DFT results

Mo [Im-3m], C on an interstitial site at the 1/2⟨111⟩ dislocation of screw character, b = 1/2⟨111⟩, line direction ⟨111⟩, defect spacing of 8.1 Å along the line by DFT-PBEsol (remark: the same calculation in r2SCAN missed its lab check in other metals) -> binding energy to the dislocation (positive = attractive) 1.40 eV
Si [Fd-3m], vacant Si site at the perfect dislocation of pure screw character, Burgers vector 1/2⟨110⟩, line along ⟨110⟩, core structure: glide set, reconstructed with a double period, one defect per 15.4 Å of line by HSE06 on r2SCAN geometries (remark: the same calculation in r2SCAN missed its lab check; the clean core has a lower form) -> defect–dislocation interaction energy at defect charge q = 0, with attraction counted as positive 2.60 eV
Ru [P6_3/mmc], V_Ru at the prism ⟨a⟩ edge dislocation (line along [0001]), b = 1/3⟨11-20⟩, ξ ∥ [0001], gliding on (1-100), periodic images of the defect 8.5 Å apart along the line by DFT-PBEsol (remark: the same calculation in r2SCAN missed its lab check in other metals) -> binding energy to the dislocation (positive = attractive) 2.09 eV
AlN [P63mc], Al vacancy at the threading screw (c-type) dislocation, Burgers vector [0001], line along [0001], lowest core structure found, one defect per 10.0 Å of line by HSE06 on r2SCAN geometries (remark: the same calculation in r2SCAN missed its lab check in Si; the core shifts or is rebuilt, so it depends on the defects' spacing) -> binding energy to the dislocation (positive = attractive) for a mid-gap Fermi level, charge state +1 at the core and -2 in the bulk 6.86 eV, defect–dislocation interaction energy at defect charge q = +1, with attraction counted as positive 9.82 eV, defect–dislocation interaction energy at defect charge q = -1, with attraction counted as positive 6.93 eV, defect–dislocation interaction energy at defect charge q = -3, with attraction counted as positive 3.94 eV
GaAs (gallium arsenide) [F-43m], Ga-on-As substitution in the Ga core of the 30° partial dislocation (Shockley type), Burgers vector 1/6⟨112⟩, line along ⟨110⟩, glide plane (111), core structure: glide set, with its core atoms paired along the line, one defect per 16.0 Å of line by DFT-r2SCAN (remark: this method missed its lab check in Si) -> binding energy to the dislocation (positive = attractive) for a mid-gap Fermi level, charge state 0 at the core and -1 in the bulk 0.73 eV, defect–dislocation interaction energy at defect charge q = 0, with attraction counted as positive 1.00 eV, defect–dislocation interaction energy at defect charge q = -1, with attraction counted as positive 0.42 eV, defect–dislocation interaction energy at defect charge q = -2, with attraction counted as positive 0.21 eV
Ir [Fm-3m], P_Ir at the 60° 1/2⟨110⟩ dislocation, Burgers vector b = 1/2⟨110⟩, ξ = ⟨110⟩, glide on (111), linear defect density of 1 per 8.1 Å by DFT-PBEsol (remark: the same calculation in r2SCAN missed its lab check in other metals) -> binding energy to the dislocation (positive = attractive) 1.33 eV
Rh [Fm-3m], boron interstitial at an edge dislocation with Burgers vector b = 1/2⟨110⟩, Burgers vector b = 1/2⟨110⟩, ξ = ⟨112⟩, glide on (111), linear defect density of 1 per 9.3 Å by r2SCAN on PBEsol geometries (remark: this method missed its lab check in other metals) -> binding energy to the dislocation (positive = attractive) 0.79 eV
W [Im-3m], Sc on W's site at the 1/2⟨111⟩ screw dislocation, Burgers vector 1/2⟨111⟩, line along ⟨111⟩, one defect per 8.2 Å of line by r2SCAN on PBEsol geometries (remark: this method missed its lab check) -> binding energy to the dislocation (positive = attractive) 0.23 eV
GaN (gallium nitride) [P6_3mc], Al substituting for Ga at an a-type threading edge dislocation (TED), Burgers vector 1/3⟨11-20⟩, line along [0001], glide plane (1-100), core structure: 8 ring, one defect per 10.4 Å of line by dielectric-dependent r2SCAN hybrid on r2SCAN geometries (remark: the same calculation in r2SCAN missed its lab check in Si; the clean core has a lower form, which was corrected for; the core shifts or is rebuilt, so it depends on the defects' spacing) -> defect–dislocation interaction energy at defect charge q = 0, with attraction counted as positive 0.23 eV
SiC [P6_3mc], C vacancy at the Si-core 30° basal Shockley partial, 4H polytype, Burgers vector 1/3⟨1-100⟩, line along ⟨11-20⟩, glide plane (0001), core structure: glide set, with its core atoms paired along the line, one defect per 12.3 Å of line by DFT-r2SCAN (remark: this method missed its lab check in Si) -> binding energy to the dislocation (positive = attractive) for a mid-gap Fermi level, charge state 0 at the core and +2 in the bulk 2.27 eV, defect–dislocation interaction energy at defect charge q = +2, with attraction counted as positive 1.11 eV, defect–dislocation interaction energy at defect charge q = +1, with attraction counted as positive 1.72 eV, defect–dislocation interaction energy at defect charge q = 0, with attraction counted as positive 2.33 eV, defect–dislocation interaction energy at defect charge q = -1, with attraction counted as positive 2.31 eV
Ge [Fd-3m], Ni on Ge's site at the 30° Shockley partial, Burgers vector 1/6⟨112⟩, line along ⟨110⟩, glide plane (111), core structure: glide set, with its core atoms paired along the line, one defect per 16.1 Å of line by HSE06 on r2SCAN geometries (remark: the same calculation in r2SCAN missed its lab check in Si; an electronic state is unsure) -> segregation energy to the dislocation with EF at VBM + 0.11 eV, sign chosen so that positive means attraction 0.91 eV, segregation energy to the dislocation with EF at VBM + 0.61 eV, sign chosen so that positive means attraction 0.94 eV
InP [F-43m], Be on In's site at the P core of the 90° Shockley partial, Burgers vector 1/6⟨112⟩, line along ⟨110⟩, glide plane (111), core structure: glide set, with the double-period reconstruction, one defect per 16.7 Å of line by dielectric-dependent r2SCAN hybrid on r2SCAN geometries (remark: the same calculation in r2SCAN missed its lab check in Si; includes the potential of a charged line, which depends on the cell) -> defect–dislocation interaction energy at defect charge q = -1, with attraction counted as positive 0.52 eV
Cu [Fm-3m], Au on Cu's site at the 1/2⟨110⟩ 60° dislocation, Burgers vector 1/2⟨110⟩, line along ⟨110⟩, glide plane (111), one defect per 7.6 Å of line by RPBE on PBEsol geometries (remark: the same calculation in r2SCAN missed its lab check) -> binding energy to the dislocation (positive = attractive) 0.21 eV
Al [Fm-3m], Al-site W impurity at the edge dislocation (b = 1/2⟨110⟩), Burgers vector b = 1/2⟨110⟩, ξ = ⟨112⟩, glide on (111), linear defect density of 1 per 9.8 Å by r2SCAN on PBEsol geometries (remark: this method missed its lab check; only the best place tried, as it's hardly bound or is repelled) -> binding energy to the dislocation (positive = attractive) -0.07 eV